| Formula | Functional | Remark | Result |
|---|---|---|---|
| the reaction CH2OH* → CH2* + OH* on Ni/Si-terminated NiSi(010) (axes b < a < c) | RPBE//rev-vdW-DF2 | - | activation barrier relative to the adsorbed reactant 0.44 eV |
| surface reaction CH3C(C)O_ads → CH2C(C)O_ads + H_ads on single-crystal Mo(321) | RPBE//rev-vdW-DF2 | - | activation barrier relative to the adsorbed reactant 0.70 eV |
| reaction Rh(C2H4)2(Cp)* → Rh(C2H4)(Cp)* + C2H4* on Rh(111) | optB88-vdW//rev-vdW-DF2 | the same calculation in rev-vdW-DF2 missed its lab check; a lower path, on which other bonds change too, may exist | activation barrier relative to the adsorbed reactant 1.51 eV; transition-state energy referenced to the vapor-phase reactant 0.13 eV |
| the reaction PF3* → PF2* + F* on Si-terminated tetragonal MoSi2(112) | optB88-vdW//rev-vdW-DF2 | the same calculation in rev-vdW-DF2 missed its lab check | activation barrier relative to the adsorbed reactant 0.05 eV; transition-state energy referenced to the vapor-phase reactant -0.33 eV |
| surface reaction CH3CH(CH3)OH_ads → CH3CH(CH2)OH_ads + H_ads on single-crystal Ru(0001) | rev-vdW-DF2 | this method missed its lab check | activation barrier relative to the adsorbed reactant 0.60 eV; transition-state energy referenced to the vapor-phase reactant -0.31 eV |
| Ir(CH2CHCH2)2(CH2CHCH)* → Ir(CH2CHCH2)2* + CH2CHCH* step on the Si-terminated IrSi(011) surface, indexed with b < a < c | RPBE//rev-vdW-DF2 | - | activation barrier relative to the adsorbed reactant 1.08 eV |
| AlBr2Cl* → AlBrCl* + Br* on the Al-terminated Al3Ta(110) surface | RPBE//rev-vdW-DF2 | - | activation barrier relative to the adsorbed reactant 0.33 eV; transition-state energy referenced to the vapor-phase reactant -1.14 eV |
| the reaction SiH2Cl* → SiH2* + Cl* on Si-terminated HfSi(210) (axes b < c < a) | optB88-vdW//rev-vdW-DF2 | the same calculation in rev-vdW-DF2 missed its lab check | activation barrier relative to the adsorbed reactant 0.02 eV |